Calculated properties

Ta(110) on Al2O3(01−12) (corundum structure); r²SCAN+rVV10 with HSE06 band edges; electron barrier: 3.57 eV
Tl2Ga4O9 (P63/mcm); r²SCAN+rVV10; net moment: 0.00 μB per atom
tetragonal titanium trialuminide (112)/cubic zinc sulfide (110) interface; r²SCAN+rVV10 (remark: this method failed a lab check: work of separation); work of separation: 1.11 J/m²
film of cubic magnesium aluminate (100) on orthorhombic CaNb2O4(100), lattice match 2; r²SCAN+rVV10 with HSE06 band edges; valence offset (film less substrate): -5.09 eV; conduction offset (film less substrate): 0.0856 eV
Al4PtIrNi8Ti2 (Cmm2); DFT-r2SCAN; bulk modulus: 197 GPa
1L antimonene/iridium ditelluride; r²SCAN+rVV10 with HSE06 band edges (remark: this method failed a lab check: a barrier's change between two contacts, against spectra); electron barrier: 0.942 eV; hole barrier: 0.528 eV
orthorhombic CaAg(010)/cubic lithium fluoride (100) interface; r²SCAN+rVV10 (remark: this method failed a lab check: work of separation); work of separation: 0.295 J/m²
Fm-3m MgO(100) on P63/mmc SrAgP(10-10); r²SCAN+rVV10; work of separation: 0.487 J/m²; shortest distance across: 2.35 Å; interface dipole: -0.702 eV
S in the Cu matrix (T = 550 K); DFT-r2SCAN; free energy of segregation to grain boundaries: -0.974 eV; segregation energy at the deepest site: -1.27 eV; volume added per dissolved atom: 3.91 Å³
film of cubic strontium fluoride (110) on cubic calcium pyroniobate (110); r²SCAN+rVV10 with HSE06 band edges; valence offset (film less substrate): -3.79 eV; conduction offset (film less substrate): 2.36 eV
cubic scandium trialuminide (100)/orthorhombic lead zirconate (001) interface; r²SCAN+rVV10 (remark: this method failed a lab check: work of separation); work of separation: 1.80 J/m²
DyCu2Si2 (I4/mmm); DFT-r2SCAN; bulk modulus: 127 GPa
cubic lanthanum monosulfide (100)/trigonal tantalum hemicarbide (0001) interface, lattice match 3; r²SCAN+rVV10; work of separation: 2.09 J/m²; shortest distance across: 2.60 Å; contact potential: -3.00 eV
monoclinic Nb2Se(100)/cubic sodium chloride (110) interface, lattice match 2; r²SCAN+rVV10 with HSE06 band edges (remark: this method failed a lab check: a barrier's change between two metals on one substrate); electron barrier: 2.03 eV; hole barrier: 4.66 eV
cubic zinc sulfide (100)/cubic aluminum phosphide (100) interface, lattice match 2; r²SCAN+rVV10; shortest distance across: 2.31 Å
IrGe/indium arsenide (001); DFT-r2SCAN; interface energy: 0.872 J/m²